- sample 22 of the contact of amorphous Ti0.50Si0.50 on silicon with Si replaced by B at plane 4, site 2 (4 Si neighbours): HSE06 + spin-orbit coupling segregation energy relative to the bulk -0.46 eV, electron SBH shift 0.930 eV
- Si0.5Ge0.5/amorphous Ti0.33(Si,Ge)0.67 interface (sample 2) with As in place of Si at site 1 of layer 1 (neighboring atoms: 2 Ge and 2 Si): HSE06 + spin-orbit coupling segregation energy relative to the bulk -1.07 eV, electron SBH shift -0.259 eV
- sample 3 of the contact of amorphous Ti0.33Si0.67 on silicon with Si replaced by As at plane 4, site 1 (4 Si neighbours): r²SCAN (our DFT code, on VASP's structure) segregation energy relative to the bulk -0.41 eV, electron SBH shift -0.910 eV
- Si0.5Ge0.5/amorphous Ti0.33(Si,Ge)0.67 interface (sample 3) with Ga in place of Si at site 1 of layer 1 (neighboring atoms: 1 Ge and 3 Si): r²SCAN (VASP, relaxed) segregation energy relative to the bulk -0.26 eV, electron SBH shift 0.354 eV, dopant-induced volume change ΔV 0.920 Å³
- sample 2 of the contact of amorphous Ti0.33Si0.67 on silicon with Si replaced by P at plane 3, site 1 (4 Si neighbours): HSE06 + spin-orbit coupling segregation energy relative to the bulk -0.83 eV, electron SBH shift -0.624 eV
- sample 3 of the junction between Si0.5Ge0.5 and amorphous Ti0.62(Si,Ge)0.38 with S in place of Ge (atomic layer 3, site 3, first coordination shell: 1 Ti, 1 Ge, 2 Si): r²SCAN (our DFT code, on VASP's structure, k points: 4) segregation energy relative to the bulk -2.23 eV, electron SBH shift -0.390 eV
- sample 1 of the contact of amorphous Pt0.50Si0.50 on silicon with Si replaced by Se at plane 1, site 1 (4 Si neighbours): r²SCAN (our DFT code, on VASP's structure, k points: 4) segregation energy relative to the bulk -1.53 eV, electron SBH shift -0.492 eV
- P-for-Ge substitution in the amorphous layer of the Ti0.50(Si,Ge)0.50/Si0.5Ge0.5 junction (wide sample 4, site 6, local environment: 5 Ti, 1 Ge, 1 Si): r²SCAN (VASP, relaxed, k points: 3) segregation energy relative to the bulk -1.15 eV, electron SBH shift 0.007 eV, dopant-induced volume change ΔV -0.226 Å³